Calculated properties

With r2SCAN-L, we obtain for neutral antisite Ru on the Nb sublattice in Nb$_2$RuPd$_5$ intermetallic (space group Pbam, no. 55) (vs. pure elements, 32 atoms/cell) (remark: doubtful: it includes the strain energy of another functional's geometry) an E$_f$ of 2.42 eV.
With DFT (PBEsol), we obtain for the ruthenium nickel silicide RuNiSi (space group Pnma, no. 62) a lowest Γ-point phonon frequency excluding acoustic modes (imaginary reported as negative) of 122.1 1/cm.
Calculations on VPd4Cu3 (space group Pmma) with DFT (r2SCAN) (remark: doubtful: a missing or small moment may come from starting with too little spin, or none) yield a density of states within about 0.4 eV of the Fermi energy of 0.731 states/eV per atom.
Calculations on a neutral Zn vacancy defect in SrIrNiZn intermetallic (space group R3m, no. 160) (supercell of 32 atoms) with r2SCAN+rVV10 yield a density of states within about 0.4 eV of the Fermi energy of 0.632 states/eV per atom.
With PET-OMat-S (machine-learned potential), we obtain for the (110) facet of CrCo$_5$Ga$_4$ intermetallic (space group P4/mmm, no. 123) (6.0 Å thick) an E$_{surf}$ of 1.56 J/m².
With HISS+SOC, we obtain for CuSe$_2$Cl (space group P2$_1$/c, no. 14) an average electron effective mass of 0.78 m₀.
With DFT (PBEsol), we obtain for a neutral Al-on-As antisite in Ti6AlAs2 (space group P31m) (27-atom cell) a density of states within about 0.4 eV of the Fermi energy of 0.764 states/eV per atom.
With DFT (PBEsol), we obtain for a neutral Mg vacancy defect in MgGa$_2$ intermetallic (space group Fd$\bar{3}$m, no. 227) (supercell of 48 atoms) (remark: doubtful) a density of states within about 0.4 eV of the Fermi energy of 0.449 states/eV per atom.
Calculations on SrPtZn intermetallic (space group P4/nmm, no. 129) with DFT (PBEsol) yield a density of states within about 0.4 eV of the Fermi energy of 0.374 states/eV per atom.
With hybrid DFT (HSE06), we obtain for BaYAgSSe$_2$ (space group Cmcm, no. 63) a calculated bandgap of 2.21 eV.
Calculations on the (110) facet of Mg$_2$SSe (space group I$\bar{4}$2d, no. 122) (12.3 Å thick) with rSCAN yield an ionization potential of 6.55 eV.
With DFT (r2SCAN), we obtain for a (111)-oriented film of TiAl$_3$ intermetallic (~9 Å thick) a vacuum work function of 4.42 eV.
With LAK, we obtain for SrPt2O6 (space group P-31m) a density of states within about 0.4 eV of the Fermi energy of 0.742 states/eV per atom.
Calculations on the (001) facet of manganese aluminum germanide MnAl$_2$Ge (space group Cmcm, no. 63) (3.9 Å thick) with DFT (PBEsol) yield a density of states within about 0.2 eV of the Fermi energy of 0.513 states/eV per atom, a spin polarization near the Fermi level of -45.04 % and a largest atomic spin magnetic moment of 0.462 Bohr magnetons.
Calculations on Ca$_2$CdPAs (space group Cmc2$_1$, no. 36) with DFT (r2SCAN) yield a crystallographic density D$_x$ of 4.001 g cm⁻³, a ⟨d$_{NN}$⟩ of 2.741 Å, an a-axis lattice constant of 4.243 Å, a cell parameter along the b axis of 16.10 Å, a lattice constant c of 7.252 Å and an average distance between Cd and its 4 nearest neighbours of 2.684 Å.
Calculations on the indium aluminum arsenide InAl$_3$As$_4$ (space group P$\bar{4}$m2, no. 115) with hybrid DFT (HSE06) yield a calculated widest DOS gap near the Fermi level E$_F$ of 1.823 eV and a calculated energy gap between occupied and unoccupied states of 1.823 eV.
Calculations on S at the Se position in calcium lanthanum selenide CaLaSe$_2$ (space group I4$_1$/amd, no. 141) (site fraction 1/16) with optB88-vdW (remark: doubtful: it includes the strain energy of another functional's geometry) yield a substitutional energy of -0.53 eV.
Calculations on a neutral Mo vacancy in V2Mo (space group Fd-3m) (24-atom cell) with DFT (r2SCAN) yield a density of states within about 0.4 eV of the Fermi energy of 1.002 states/eV per atom.
With r2SCAN+SOC, we obtain for the (11-20) surface of InBiTe2 (space group R3m) (13.1 Å film) an ionization potential of 4.56 eV.
With DFT (PBEsol), we obtain for Ti$_2$Nb$_2$Mo$_2$CoCu (space group P$\bar{4}$m2, no. 115) a magnetization M of 0.06 μB/atom.
With DFT (PBEsol), we obtain for Co at the Ag position in beta-AgAlO$_2$ (site fraction 1/8) (remark: doubtful: the moment doesn't fit the electron count, so bands are partly filled on this k-mesh) a total magnetic moment per cell of 2.815 Bohr magnetons and a largest atomic spin magnetic moment of 2.334 Bohr magnetons.
With r2SCAN+SOC, we obtain for A15 Nb$_3$Ge (space group Pm$\bar{3}$n, no. 223) a density of states within about 0.4 eV of the Fermi energy of 1.031 states/eV per atom.
Calculations on Ag at the Pd position in FePtPdCu intermetallic (space group I$\bar{4}$m2, no. 119) (site fraction 1/8) with r2SCAN+rVV10 (remark: doubtful: it includes the strain energy of another functional's geometry) yield a substitutional energy of 0.95 eV.
With hybrid DFT (HSE06), we obtain for BaCa$_3$Sr$_4$Cd$_8$ intermetallic (space group R3m, no. 160) a formation energy per atom of -0.21 eV atom⁻¹.
Calculations on YLu$_5$Ru$_4$Ni$_2$ intermetallic (space group I4/mmm, no. 139) with hybrid DFT (HSE06) yield a formation energy per atom of -0.55 eV atom⁻¹.
With DFT (r2SCAN), we obtain for MnFeGa (space group I4mm) (remark: doubtful: it relaxed to a cell whose proportions differ from the given one's by over 8%) a lowest Γ-point phonon frequency excluding acoustic modes (imaginary reported as negative) of 138.3 1/cm.
Calculations on a neutral Ge vacancy defect in Ti$_3$VSi$_2$Ge$_2$ (space group Pmmm, no. 47) (vs. pure elements, 32 atoms/cell) with vdW-DF2 (remark: doubtful: it includes the strain energy of another functional's geometry) yield an E$_f$ of 0.61 eV.
With DFT (PBEsol), we obtain for the hafnium titanium gallium nitride Hf$_9$Ti$_3$Ga$_4$N$_2$ (space group I4mm, no. 107) a formation energy per atom of -0.65 eV atom⁻¹.
With PBEsol+DMFT, we obtain for the (100) facet of titanium carbide Ti$_2$C (space group Pnma, no. 62) (5.0 Å thick) a highest long-lived on-site d-electron moment in the paramagnetic (PM) phase of 0.207 Bohr magnetons and a maximum short-time (τ = 0) d-shell moment of 1.608 Bohr magnetons.
With DFT (r2SCAN), we obtain for ZrTa3Si4C8 (space group P1) a crystallographic density D$_x$ of 7.271 g cm⁻³, a ⟨d$_{NN}$⟩ of 1.936 Å, an a-axis lattice constant of 5.856 Å, a cell parameter along the b axis of 5.949 Å, a lattice constant c of 6.541 Å and an average distance between Ta and its 5 nearest neighbours of 2.189 Å.
With hybrid DFT (HSE06), we obtain for the (100) facet of Mg$_5$Zn$_4$ intermetallic (space group I4/mmm, no. 139) (4.4 Å thick) a vacuum work function of 3.71 eV.
With DFT (PBEsol), we obtain for the (100) facet of strontium technetium oxide SrTcO$_3$ (space group C2/m, no. 12) (6.1 Å thick) a calculated E$_g$^dir of 0.631 eV.